RPBE gives the exchange of a solute Sn atom with a neighboring Ir vacancy in Ir [Fm$\bar{3}$m, cubic] (2.72 Å jump with fractional vector 0, 0.5, 0.5) (remark: not checked against measurements) an energy barrier of 0.66 eV.